atomic H adsorbate on the Si-terminated TaSi2 (10-12) facet, hydrogen overlayer of 9.8 atoms/nm² (10 per cell), most loosely bound atom at its most stable binding site, others left adsorbed; rev-vdW-DF2 (remark: metastable, as a structure with another adatom moved lies lower); vibrational frequency of H in the fixed host (lowest of three modes) 581 cm⁻¹; vibrational frequency of H in the fixed host (middle of three modes) 1122 cm⁻¹; vibrational frequency of H in the fixed host (highest of three modes) 1383 cm⁻¹
one additional H atom incorporated in an amorphous W64B20N16 matrix, most stable site in one supercell, with W atoms at 1.87, 1.95 and 1.95 Å; DFT-r2SCAN (remark: a learned potential made the glass); vibrational frequency of H in the fixed host (lowest of three modes) 1034 cm⁻¹; vibrational frequency of H in the fixed host (middle of three modes) 1103 cm⁻¹; vibrational frequency of H in the fixed host (highest of three modes) 1279 cm⁻¹
interstitial hydrogen just below the silicon-terminated (021) surface of ZrSi2, axes c < a < b, the most weakly bound atom of an adsorbed layer of 9.8 H atoms/nm² (6 per cell), with the others left on the surface, most stable site up to 2.58 Å deep; rev-vdW-DF2; vibrational frequency of H in the fixed host (lowest of three modes) 596 cm⁻¹; vibrational frequency of H in the fixed host (middle of three modes) 832 cm⁻¹; vibrational frequency of H in the fixed host (highest of three modes) 1305 cm⁻¹
H adsorbed on Rh(100), hydrogen overlayer of 15.5 atoms/nm² (9 per cell), most loosely bound atom at its most stable binding site, others left adsorbed; rev-vdW-DF2; vibrational frequency of H in the fixed host (lowest of three modes) 533 cm⁻¹; vibrational frequency of H in the fixed host (middle of three modes) 1084 cm⁻¹; vibrational frequency of H in the fixed host (highest of three modes) 1330 cm⁻¹
one additional H atom incorporated in an amorphous Ru80P20 matrix, individual cell, highest-lying saddle on the easiest path for long-range transport, local environment: Ru at 1.70, 1.72, 1.82 Å; DFT-r2SCAN (remark: a learned potential made the glass; no mode is imaginary here, as the unstable one also moves the host); vibrational frequency of H in the fixed host (lowest of three modes) 541 cm⁻¹; vibrational frequency of H in the fixed host (middle of three modes) 1281 cm⁻¹; vibrational frequency of H in the fixed host (highest of three modes) 1659 cm⁻¹